Compound & Symmetry & Case & Method & Calculated E_g^dir [eV] & experiment \\
\hline
tetragonal ordered GaP₀.₈As₀.₂ (100) surface & I4̄m2 & 7.8 Å film & DFT-HSE06 & 2.390 & GaP0.8As0.2 (alloy, F-43m): smallest direct gap 2.44 eV (polycrystal, 1e+17 carriers per cm³, 300 K, electroreflectance) \\
trigonal TlScGeCl₆ (112̄0) surface & P312 & 13.4 Å film & DFT-r2SCAN & 3.503 & - \\